Simulation summary

| crystal | space group | system | method | remark | specific surface energy [J/m²] |
|---|---|---|---|---|---|
| AuAg₄Sn | Amm2, #38 | (010) face, slab thickness = 9.2 Å | DFT-PBEsol | - | 0.93 |
| Pt₄Cu₃Sn | I4/mmm, #139 | (100) face, slab thickness = 8.0 Å | DFT-HSE06 | doubtful: it includes the strain energy of another functional's geometry | 1.68 |
| CsPbCl₂Br | P4/mbm, #127 | (101) face, slab thickness = 9.4 Å | r²SCAN+D3(BJ) | doubtful: it includes the strain energy of another functional's geometry | 0.25 |
| ordered Sn₀.₅Si₀.₅O₂ | Cmmm, #65 | (010) face, slab thickness = 12.9 Å | DFT-r2SCAN | - | 1.42 |
| TaWMo₂ | P4/mmm, #123 | (110) face, slab thickness = 6.7 Å | DFT-HSE06 | doubtful: it includes the strain energy of another functional's geometry | 3.47 |
| In4NP2As | Cm | (010) surface, 6.0 Å film | DFT-PBEsol | - | 0.67 |
| Ag₂PdCoF₆ | P1̄, #2 | (110) face, slab thickness = 12.8 Å | DFT-PBEsol | - | 0.57 |
| Ag₅Cu₄ | P31m, #157 | (101̄0) face, slab thickness = 8.3 Å | DFT-HSE06 | doubtful: it includes the strain energy of another functional's geometry | 0.97 |
| ScHf₂Si₂ | P4/mbm, #127 | (100) face, slab thickness = 10.5 Å | r²SCAN+SOC | doubtful: it includes the strain energy of another functional's geometry | 2.18 |
| beta-NaBH₄ | P4₂/nmc, #137 | (110) face, slab thickness = 9.0 Å | sX-LDA | doubtful: it includes the strain energy of another functional's geometry | 0.19 |
| Al2PAs | R-3m | (11-20) surface, 9.0 Å film | DFT-HSE06 | doubtful: it includes the strain energy of another functional's geometry | 0.70 |
| Lu₅Ir₂ | C2/c, #15 | (110) face, slab thickness = 11.6 Å | DFT-HSE06 | doubtful: it includes the strain energy of another functional's geometry | 1.30 |
| NbNi₂Al₃ | P4/mmm, #123 | (110) face, slab thickness = 6.0 Å | DFT-PBEsol | - | 1.96 |
| Pd₃AuCu | C2/c, #15 | (001) face, slab thickness = 8.9 Å | MS-PBEl | doubtful: it includes the strain energy of another functional's geometry | 1.31 |
| Cu₂GeTe₃ | Imm2, #44 | (010) face, slab thickness = 6.3 Å | DFT-HSE06 | doubtful: it includes the strain energy of another functional's geometry | 0.27 |
| Ti₆PtTe₂ | P6̄2m, #189 | (101̄0) face, slab thickness = 12.5 Å | DFT-HSE06 | doubtful: it includes the strain energy of another functional's geometry | 1.44 |